Simulation summary

| Compound | Symmetry | System | Method | Workfunction [eV] |
|---|---|---|---|---|
| Nb2W(001) | I4/mmm | film 4.9 angstroms in thickness | r2SCAN+SOC | 3.51 |
| Mn2Fe3Co2 | - | (110)-oriented film, slab thickness of about 11 Å, indexed in the ordered cell, Co atoms nearest the surface replaced with Ni | WC | 4.46 |
| Rh3Al(100) | I4/mmm | film 3.8 angstroms in thickness | BEEF-vdW | 5.06 |
| SrPd2ZnAl(100) | I-4m2 | film 4.2 angstroms in thickness | DFT-PBEsol | 3.53 |
| Ag4Al5(010) | P-1 | film 8.5 angstroms in thickness | DFT-HSE06 | 4.16 |
| Ta2Mo(10-10) | P-3m1 | film 11.9 angstroms in thickness | DFT-PBEsol | 4.08 |
| TmTl | - | (110)-oriented film, film thickness ~11 Å | DFT-PBEsol | 3.52 |
| TiRhCoZn | F-43m | (110) surface, 6.2 Å film | OFR2 | 4.44 |